A substitutional Se impurity at the As site (Se_As) in tetragonal B2AsP (No. 115) (in the growth that favours it most) was studied in r2SCAN with HSE06 band edges (remark: further charges may be stable), where its formation energy with the Fermi level at midgap equals 1.39 eV.
Within DFT (r2SCAN), tetragonal CuAuAl4(100) (No. 123) (a half layer of CuAl2 termination above AuAl2) is found to have a Δz of surface Cu (positive away from the slab center) of -0.11 Å and a Δz of surface Al (positive away from the slab center) of -0.15 Å.